Q: What does ωB97X-D3(BJ) give for gaseous NbF5(SMe2)⁻ (doublet, anion of: (dimethyl sulfide)pentafluoroniobium)?
A: The E_ZPE is 2.398 eV.

Task: estimate the RPBE result for Cu diffusion along the Σ11 (113)[1-10] symmetric tilt grain boundary in fcc Rh (remark: the same calculation in r2SCAN missed its lab check).
Answer: migration energy of the substitutional copper–rhodium vacancy complex along [1-10] 0.84 eV, migration energy of the substitutional copper–rhodium vacancy complex along [33-2] 1.47 eV, Cu interstitial/interstitialcy migration energy, [1-10] direction 1.61 eV and Cu interstitial/interstitialcy migration energy, [33-2] direction 1.61 eV

Task: estimate the r²SCAN+rVV10 result for the band of the O-H stretch of hydrogen-bonded OH bonded to Si (the higher in wavenumber of 2 such; one mode per cell) at the reacting site after the step O-H* + SiMe3(NC4H8) → O-SiMe2(NC4H8)* + CH4 on α-cristobalite SiO2(101) with 4.9 single silanols per nm² (1.6 nm² cell) (remark: the product may have lower forms).
Answer: mean length of the bonds involved in the stretch 0.976 Å, longitudinal interatomic force constant (Cartesian IFC) of the bond 43.9 eV/Å² and hydrogen-bonded H···O separation 2.06 Å

Task: estimate the TASK result for a vacant Al site near the interface of SiO2 on both polar faces of Al0.25Ga0.75N (5.9 Å into the Al0.25Ga0.75N from interface 1, the metal face, (0001), of Al0.25Ga0.75N against SiO2, at a site bonded to 4 N) (remark: one site in one model; one charge is only metastable; the defect moves or rebonds away from this site; includes a wider rearrangement of the stack; not converged with the cell's size; an unsure charge correction; the same calculation in HSE06 missed its lab check).
Answer: (+4/+3) charge transition level above the VBM of Al0.25Ga0.75N -0.36 eV

Task: estimate the r2SCAN result for fluorine-doped cubic SrTiO3 (space group Pm-3m), 1.23% O-site substitution, 6.2×10²⁰ cm⁻³ (periodic array of neutral dopants, at the undoped r2SCAN lattice, no spin-orbit coupling) (remark: not checked against measurements; forms that distort the whole host were lower).
Answer: electron–dopant coupling strength (RMS matrix element × cell volume, Δk = 0.54 Å⁻¹, 0.04 eV from the CB edge) 3 eV Å³

Task: estimate the DD-r²SCAN + one-dimensional multiphonon theory with HSE06 coupling result for hafnium-site scandium (ScHf) in polar orthorhombic hafnium oxide (Pca2_1, orthorhombic) (net spin 2 μB at charge +1 and 1 μB at charge 0) (remark: the same atoms are lower as another defect; from an extrapolated curve; near or past the s-wave limit, so it only shows fast capture; such values missed their lab check badly, and real capture can be far faster).
Answer: hole capture cross-section σ_p at 300 K via direct multiphonon emission, defect charge q = 0 before capture 2.9e-14 cm²

Task: estimate the harmonic transition-state theory on rev-vdW-DF2 result for the reaction Sc(cyclo[CCHCHCHCH])(Me-amd)(Cp)* → Sc(Me-amd)(Cp)* + cyclo[CCHCHCHCH]* on Sc/Si-terminated ScSi(010) (axes c < a < b) (Me-amd: N,N'-dimethylacetamidinate) (remark: this method missed its lab check on barriers; the saddle is mainly another motion than the bond's breaking).
Answer: log10 k_b (s⁻¹ per site, unit coverages) at 300 °C 9.2

Q: What does HSE06 give for yttrium-site silicon complexed with yttrium-site zirconium (SiY–ZrY) in cubic yttrium oxide (in its lowest form at each charge) (remark: the supercell may bias an open shell's anisotropy; its two charges lie on unlike sites or axes; not checked against measurements)?
A: The ε(0/-1) − E_VBM at ΔV/V = -1.5% (hydrostatic) is 5.240 eV, the ε(0/-1) − E_VBM at ΔV/V = +1.5% (hydrostatic) is 4.995 eV, the E_v-referenced 0/-1 charge-state transition energy at -2% biaxial strain in the (001) plane, most favourable orientation is 5.184 eV, the E_v-referenced 0/-1 charge-state transition energy at +2% biaxial strain in the (001) plane, most favourable orientation is 4.874 eV, the (0/-1) charge transition level above the VBM at -1% strain under uniaxial stress along [110], most favorable defect orientation is 5.143 eV and the (0/-1) charge transition level above the VBM at +1% strain under uniaxial stress along [110], most favorable defect orientation is 5.111 eV.

Q: What does r²SCAN ΔSCF on r²SCAN+rVV10 geometries give for a C atom (bonded to 2 H, N and C; one of 2 alike) of intact adsorbed HNEt2 on pristine (0001) facet of α-phase Al2O3 (coverage 0.73 per nm²) (remark: not checked against measurements)?
A: The core-level C 1s binding-energy shift (relative to C bonded to 2 H, N and C in gaseous HNEt2) is 0.30 eV, the initial-state part of the C 1s shift (relative to C bonded to 2 H, N and C in gaseous HNEt2) is 1.20 eV and the final-state (screening) part of the C 1s shift (relative to C bonded to 2 H, N and C in gaseous HNEt2) is -0.90 eV.

Task: estimate the r2SCAN result for C2/m β-Ga2O3 with 8.33% Re-for-Ga substitution (3.2×10²¹ dopants per cm³) (periodic array of neutral dopants, site beside 6 O, at the undoped r2SCAN lattice, no spin-orbit coupling) (remark: not checked against measurements).
Answer: computed band gap of the pristine host 2.965 eV

Q: What does RPBE//r²SCAN+rVV10 give for the removal of one surface atom as SiI4(g) on silicon (110), monolayer hydrogen-terminated (one H per top Si atom), after 7.2 H per nm² are replaced by iodine (1.25 nm² cell) (remark: not checked against measurements; a rebuilt layer, which a real surface needn't reach; an upper bound)?
A: The energy required for removal at the least strongly held site found, any ligands being taken from the surface is 2.27 eV.

Q: What does LAK ΔSCF on r²SCAN geometries give for the O atom (of those within 4 Å) whose 1s level changes most at an O vacancy (charge +2) in amorphous In-Ga oxide (In:Ga = 3:1) (remark: not checked against measurements; a learned potential made the glass; some sites aren't minima in HSE06; some sites include a lasting rearrangement of the glass)?
A: The 1σ spread of the O 1s core-level binding-energy shift over 35 sites is 0.43 eV.

Q: What does r2SCAN give for Ru substituting for Cu at the coincidence interface of Al-terminated θ-CuAl2(001) with Ta-terminated WC-type TaN(0001) (substituting for Cu 3.1 Å from the interface plane, one solute atom per 1.08 nm², matched at 3:15 surface cells, rotated by 15°, TaN strained by 0.1% and -3.7%) (remark: not checked against measurements; an idealized interface, with no sites tried inside the TaN)?
A: The segregation energy E_seg (zero: solute substituting in bulk CuAl2, negative: bound) is -0.68 eV.

Q: What does r2SCAN give for gallium-site calcium complexed with gallium-site manganese (CaGa–MnGa) in α-gallium nitride (net spin 4 μB at charge -1 and 5 μB at charge -2) (remark: the pair isn't bound at some charges; from an extrapolated curve; such barriers missed their lab check, and real ones can be far lower)?
A: The classical hole capture barrier at charge -2 from the configuration coordinate diagram is 1.41 eV.

Q: What does LDA give for a bilayer of WSiGeN4 (N-Si-N-W-N-Ge-N from the bottom) on MoSi2N4 in AbBcBbA BcCaCcB stacking (sites lettered from the bottom, anions in capitals, strained to a common lattice) (remark: not checked against measurements)?
A: The perpendicular distance between facing atomic planes of neighbouring layers is 2.993 Å, the change in electrostatic potential from the bottom vacuum to the top vacuum is -390.4 mV, the interlayer shear phonon frequency with the layers treated as rigid is 15.6 cm⁻¹ and the layer-breathing phonon frequency with the layers treated as rigid is 25.3 cm⁻¹.

Q: What does LAK on r²SCAN geometries give for a Zn atom (bonded to 4 O; 2.95 Å from the defect) at an O vacancy (charge +2; the missing O was bonded to 2 In and 1 Zn; nearest metals Zn at 2.2 Å, In at 2.6 Å, In at 2.6 Å, Zn at 2.9 Å and In at 3.1 Å) in a-InGaZnO (In:Ga:Zn = 3:1:2) (remark: such values missed their lab check; a learned potential made the glass)?
A: The nuclear quadrupole coupling constant C_Q of ⁶⁷Zn is 20.3 MHz.

Q: What does vdW-DF2 give for Cp2Ru on the bare (100) surface of TaC (coverage 0.78 per nm², intact) (remark: the same calculation in r2SCAN+rVV10 missed its lab check; partly dissociated, with a bond stretched by over 18%)?
A: The adsorption energy E_ads (negative = exothermic) is -0.55 eV.

Task: estimate the ωB97X-D3(BJ) result for the Ta(CH3)(OH)2Cl2 + H2O → Ta(OH)3Cl2 + CH4 TS (protolysis, gas phase) (singlet path).
Answer: imag. freq. (abs. value) 1321 cm⁻¹, tantalum–hydrogen interatomic distance for the additional bond joining the reactants 2.05 Å, bond order (Mayer) of the additional Ta···H bonding interaction between the reactants 0.13 and sum of Hirshfeld atomic charges Σq over the fragment from reactant 1 0.01 e

Q: What does HISS + transition-state theory with a kT/h prefactor give for an O vacancy near the interface of SiO2 on Si0.5Ge0.5(001) strained to Si (5.7 Å into the amorphous SiO2 from interface 1, total charge 0, reaction: Si-Si + HF → Si-F + H-Si) (remark: one path at one site in one model; not checked against measurements)?
A: The log10 of the reverse-reaction rate per second with zero-point vibrational energy correction, 125 °C is -40.9 and the log10 of the reverse-reaction rate per second with zero-point vibrational energy correction, 400 °C is -18.7.

Task: estimate the HSE06 result for H at an interstitial site in amorphous In-Hf-Zn oxide (In:Hf:Zn = 3:1:2 at. ratio) (145-atom sample no. 4, Fermi level at the conduction band minimum, against ½H2) (remark: a learned potential made the glass; the activation energy is too high, to judge by measurements on In-Ga-Zn oxides).
Answer: E_f + E_m (lowest formation energy, long-range migration barrier), q = +1 0.48 eV

Task: estimate the HSE06 ΔSCF on r²SCAN+rVV10 geometries result for a surface Ti atom (bonded to 5 O, and to N of the adsorbate; 0.6 Å below the adsorbate-free surface's top heavy atom) beside intact adsorbed SiMe3(NMe2) on clean anatase TiO2(101) (coverage 0.86 per nm²) (remark: its lab check passed, but had no case like this; its calibration, in a metal, may not carry over; less sure, as electrons probably drifted into a level that the hole pulls down; less sure for a transition metal in a compound).
Answer: Ti 2p3/2 BE (vs. E_vac of the adsorbate-free surface, one-point calibration to experiment) 463.60 eV

Q: What does r²SCAN+rVV10 give for the reaction H(surface) + 1/2 Cl2(g) → Cl(surface) + 1/2 H2(g) on germanium (110), monolayer hydrogen-terminated (one H per top Ge atom), after 8.8 H per nm² are replaced by chlorine (1.36 nm² cell) (remark: this method missed its lab check on metals)?
A: The mean ΔE_rxn from zero up to this coverage is -1.45 eV.

Q: What does RPBE ΔSCF on r²SCAN+rVV10 geometries give for a C atom (in C8H24N4Ta; bonded to 3 H and N; one of 8 alike) of the adsorbed product of the step Ta(NMe2)5 → Ta(NMe2)4* + NMe2* on bare Ir(111) (coverage 0.98 per nm²) (remark: not checked against measurements; the product may have lower forms)?
A: The C 1s BE shift (adsorbate-free surface WF added, ref. C bonded to 3 H and N in PDMAT gas) is -0.33 eV.

Task: estimate the binary-encounter-Bethe (BEB) theory on G0W0 levels//ωB97X-D3(BJ) result for gaseous SiH(OH)2 (name: hydridodihydroxosilicon) (remark: not checked against measurements).
Answer: Maxwellian electron-impact ionization rate coefficient at T_e = 2 eV 2.4e-16 m³/s, Maxwellian electron-impact ionization rate coefficient at T_e = 3 eV 1.6e-15 m³/s, Maxwellian electron-impact ionization rate coefficient at T_e = 5 eV 9.7e-15 m³/s and Maxwellian electron-impact ionization rate coefficient at T_e = 10 eV 5e-14 m³/s

Task: estimate the B3LYP-D4/C-PCM result for the aqueous SiF3-NHBH2 + HF + H3O⁺ reaction (Si–N cleavage, SiBN cluster model) (3 further explicit waters, etchant at 1 mol/L, its parts already together, associative path) (remark: this method missed its lab check; ωB97M-V's Si-N barriers are far below those from measured etch rates).
Answer: Gibbs free energy at 25 °C of the upper point relative to the lower point (points taken from the ωB97M-V barrier) 59.5 kJ mol⁻¹

Task: estimate the HSE06 ΔSCF result for an O atom (bonded to 3 Zr at 2.00 to 2.58 Å; 2.4 Å from the defect's centre; 5.4 Å into the amorphous ZrO2 from the other interface) at interstitial H (charge -1; 5.2 Å into the amorphous ZrO2 from the interface) in a stack of amorphous ZrO2 on amorphous Al2O3 (remark: atoms' shifts narrowly missed their lab check; one small model of the interface; includes a wider rearrangement of the stack).
Answer: O 1s BE shift vs. the same atom without the defect -0.18 eV

Task: estimate the harmonic transition-state theory on RPBE//rev-vdW-DF2 result for the reaction Si3H8* → SiH3SiH2* + SiH3* on Si-terminated tetragonal WSi2(112) precovered with 14.5 Si per nm² (1.24 nm² cell) (remark: the surface itself rearranges; the layer rearranges into a lower form than its reference; an adsorbed state may be short-lived; the search may have missed a lower arrangement of the layer; the reactant is unbound in this method, so this means little).
Answer: decadic logarithm of the forward rate coefficient in s⁻¹ at 200 °C -1.9, decadic logarithm of the forward rate coefficient in s⁻¹ at 300 °C 0.4 and decadic logarithm of the forward rate coefficient in s⁻¹ at 400 °C 2.1

Q: What does rev-vdW-DF2 give for AlBr* on Al-terminated D0₂₃ (tI16) ZrAl3(110) (remark: some starts fell apart, so it may be short-lived)?
A: The shortest adsorbate-surface Al-Al bond length is 2.55 Å and the d_Al–Br of the adsorbed species is 2.31 Å.

Task: estimate the PBE0-D3(BJ)//ωB97X-D3(BJ) result for the reactant complex of the gas-phase protolysis ScBrF2 + HF → ScF3 + HBr (singlet) (remark: not checked against measurements).
Answer: relative enthalpy at 298 K (vs. separated reactants) -78.8 kJ mol⁻¹

Task: estimate the r²SCAN on HSE06 geometries result for silicon-site zinc (ZnSi) in β-silicon carbide (3C polytype, charge 0, spin 1, about C3v symmetry, nucleus: C with 4 Si at 1.88 to 1.89 Å, 2.95 Å from the atom with the most spin, mean of 3 alike) (remark: in a test radical the isotropic part was over 25% off the all-electron value).
Answer: isotropic ¹³C hyperfine coupling constant 3.99 MHz and dipolar ¹³C hyperfine coupling constant T (A∥ = a_iso + 2T) 1.87 MHz

Q: What does PBEsol give for diffusion of the interstitial B along the Σ7 (321)[-111] symmetric tilt grain boundary in CsCl-type NiAl (remark: not checked against measurements)?
A: The energy barrier to migration along [-111] is 1.05 eV, the energy barrier to migration along [1-45] is 2.29 eV, the lowest activation energy for migration along the boundary minus that in the bulk is 0.90 eV and the migration barrier in the easiest direction minus the bulk's, plus the segregation energy is -1.82 eV.

Task: estimate the harmonic transition-state theory on rev-vdW-DF2 result for the reaction Sc(Me-amd)3* → Sc(CH3NC(CH3)NCH2)(Me-amd)2* + H* on Al/Sc-terminated Al3Sc(111) precovered with 2.0 Me-amd per nm² (2.03 nm² cell, Me-amd: N,N'-dimethylacetamidinate) (remark: this method missed its lab check on clean surfaces' barriers; the layer rearranges into a higher form than its reference, and a lower one may exist; may be too fast, as any rise to the separated fragments isn't counted).
Answer: decadic logarithm of the forward rate coefficient in s⁻¹ at 200 °C -0.1, decadic logarithm of the forward rate coefficient in s⁻¹ at 300 °C 1.4 and decadic logarithm of the forward rate coefficient in s⁻¹ at 400 °C 2.5